At the r2SCAN meta-GGA level, a Si dangling bond (backed by two Si and one O) with added Cl near the interface of HfO2/SiO2 on Si(001) (d = 0.6 Å into Si, interface 1: upper Si(001)/SiO2) (remark: one site in one model; the site was built around H, so may be tight; a lower structure may be missing; not checked against measurements) shows a reaction energy ΔE for passivation with a reservoir of Cl2 molecules (Fermi level in the middle of the silicon band gap, negative when exothermic) of -2.69 eV and a reaction energy for passivation by HCl with release of 1/2 H2 (EF at Si mid-gap, negative = exothermic) of -1.72 eV.
According to r2SCAN meta-GGA, a Ga dangling bond (backed by three As) with added Cl near the interface of Al2O3 on In0.5Ga0.5As(110) (0.8 Å into the In0.5Ga0.5As from interface 2, lower (110) face of In0.5Ga0.5As against Al2O3) (remark: one site in one model; the site was built around H, so may be tight; a lower structure may be missing; the passivant also bonds to other atoms; includes a wider rearrangement of the stack; not checked against measurements) has an energy of reaction for passivation, with the atomic chemical potential fixed by Cl2 molecules and EF at the centre of the In0.5Ga0.5As band gap (negative if energy is released) of -2.78 eV and a passivation reaction energy (negative if exothermic) from HCl, releasing 1/2 H2 (Fermi level at mid-gap of In0.5Ga0.5As) of -1.81 eV.
At the HSE06 hybrid DFT level, a near-interface Si dangling bond (three Si–C back bonds) in polar-face 4H-SiC/SiO2 after Cl addition (0.8 Å from the SiO2/4H-SiC(0001) Si-face interface (interface 1), on the 4H-SiC side) (remark: one site in one model; the site was built around H, so may be tight; a lower structure may be missing; not checked against measurements) shows a reaction energy ΔE for passivation with Cl2 molecules as the atom reservoir (ΔE < 0 if exothermic, EF at midgap in 4H-SiC) of -1.40 eV and a passivation reaction energy (negative if exothermic) from HCl, releasing 1/2 H2 (Fermi level at mid-gap of 4H-SiC) of -0.42 eV.
According to HSE06 hybrid DFT, the complex of a regular Si–Si bond and added Cl close to the Si(001)–SiO2 interface (structural model 2) (1.9 Å from interface 1 on the Si side) (remark: one site in one model; the passivant doesn't stay bonded at the defect; not checked against measurements) has a reaction energy ΔE for passivation with a reservoir of Cl2 molecules (Fermi level in the middle of the silicon band gap, negative when exothermic) of -0.20 eV and a reaction energy for passivation by HCl with release of 1/2 H2 (EF at Si mid-gap, negative = exothermic) of 0.78 eV.
At the r2SCAN meta-GGA level, a Si dangling bond (backed by three N) with added Cl near the interface of SiO2 on Si3N4 (2.0 angstroms inside the Si3N4 (amorphous) from interface 1) (remark: one site in one model; the site was built around H, so may be tight; a lower structure may be missing; not checked against measurements) shows a passivation reaction energy referenced to Cl2 molecules, with the Fermi level at mid-gap of amorphous Si3N4 (negative = exothermic) of -3.33 eV and a passivation reaction energy at the midgap Fermi level of amorphous Si3N4, HCl consumed and 1/2 H2 formed (negative if exothermic) of -2.36 eV.
At the r2SCAN meta-GGA level, a Si DB (back bonds: 2 Si, 1 O) + Cl near the HfO2/Si(001) interface (d = 0.5 Å into Si, interface 1: upper Si(001)/HfO2) (remark: one site in one model; the site was built around H, so may be tight; a lower structure may be missing; the passivant also bonds to other atoms; not checked against measurements) shows a reaction energy ΔE for passivation with a reservoir of Cl2 molecules (Fermi level in the middle of the silicon band gap, negative when exothermic) of -2.67 eV and a reaction energy for passivation by HCl with release of 1/2 H2 (EF at Si mid-gap, negative = exothermic) of -1.70 eV.
According to HSE06 hybrid DFT, V_O with added Cl near the a-HfO2/a-In2O3 interface (0.6 angstroms inside the In2O3 (amorphous) from interface 1) (remark: one site in one model; a lower structure may be missing; not checked against measurements) has a passivation reaction energy referenced to Cl2 molecules, with the Fermi level at mid-gap of amorphous In2O3 (negative = exothermic) of -0.12 eV and a passivation reaction energy at the midgap Fermi level of amorphous In2O3, HCl consumed and 1/2 H2 formed (negative if exothermic) of 0.86 eV.
According to r2SCAN meta-GGA, a Ga dangling bond (backed by three N) with added Cl near the interface of SiO2 on the polar faces of GaN (0.7 Å into the GaN from interface 1, the Ga face, (0001), of GaN against SiO2) (remark: one site in one model; the site was built around H, so may be tight; a lower structure may be missing; the passivant also bonds to other atoms; not checked against measurements) has an energy of reaction for passivation, with the atomic chemical potential fixed by Cl2 molecules and EF at the centre of the GaN band gap (negative if energy is released) of -1.38 eV and a passivation reaction energy (negative if exothermic) from HCl, releasing 1/2 H2 (Fermi level at mid-gap of GaN) of -0.41 eV.
According to HISS, a Si dangling bond (backed by three Si, a model of the Pb1 centre) with added Cl near the interface of Si4O5N2/Si(001) (1.1 Å from interface 2 on the Si side) (remark: one site in one model; the site was built around H, so may be tight; a lower structure may be missing; not checked against measurements) has a reaction energy ΔE for passivation with a reservoir of Cl2 molecules (Fermi level in the middle of the silicon band gap, negative when exothermic) of -1.40 eV and a reaction energy for passivation by HCl with release of 1/2 H2 (EF at Si mid-gap, negative = exothermic) of -0.38 eV.
According to r2SCAN meta-GGA, a Si dangling bond (backed by two Ge and one Si) with added Cl near the interface of HfO2/SiO2 on Si0.75Ge0.25(001) strained to Si (0.6 Å into the Si0.75Ge0.25 from interface 4, lower (001) face of Si0.75Ge0.25 against SiO2) (remark: one site in one model; the site was built around H, so may be tight; a lower structure may be missing; not checked against measurements) has an energy of reaction for passivation, with the atomic chemical potential fixed by Cl2 molecules and EF at the centre of the Si0.75Ge0.25 band gap (negative if energy is released) of -1.93 eV and a passivation reaction energy (negative if exothermic) from HCl, releasing 1/2 H2 (Fermi level at mid-gap of Si0.75Ge0.25) of -0.96 eV.
According to HSE06 hybrid DFT, a Ge dangling bond (backed by two Ge and one O) with added Cl near the interface of Al2O3 on Ge(001) (0.8 Å into the Ge from interface 1, the upper (001) face of Ge against Al2O3) (remark: one site in one model; the site was built around H, so may be tight; a lower structure may be missing; not checked against measurements) has a reaction energy ΔE for passivation with a reservoir of Cl2 molecules (Fermi level in the middle of the germanium band gap, negative when exothermic) of -1.67 eV and a reaction energy for passivation by HCl with release of 1/2 H2 (EF at Ge mid-gap, negative = exothermic) of -0.69 eV.
According to r2SCAN meta-GGA, an As dangling bond (backed by two Ga) with added Cl near the interface of Al2O3 on As-terminated GaAs(001) (0.7 Å inside the GaAs from interface 1, where its top As-terminated (001) surface meets Al2O3) (remark: one site in one model; the site was built around H, so may be tight; a lower structure may be missing; the passivant doesn't stay bonded at the defect; the defect moves or rebonds away from this site; not checked against measurements) has an energy of reaction for passivation, with the atomic chemical potential fixed by Cl2 molecules and EF at the centre of the GaAs band gap (negative if energy is released) of -2.35 eV and a passivation reaction energy (negative if exothermic) from HCl, releasing 1/2 H2 (Fermi level at mid-gap of GaAs) of -1.38 eV.
At the r2SCAN meta-GGA level, an O vacancy with added 2 Cl near the interface of amorphous SiO2 on amorphous InGaZnO4 (0.8 Å into the amorphous InGaZnO4 from interface 1) (remark: one site in one model; a lower structure may be missing; includes a wider rearrangement of the stack; not checked against measurements) shows a passivation reaction energy referenced to Cl2 molecules, with the Fermi level at mid-gap of amorphous InGaZnO4 (negative = exothermic) of -0.76 eV and a passivation reaction energy ΔE (reactants 2 HCl, product H2, negative if exothermic), EF at amorphous InGaZnO4 midgap of 1.18 eV.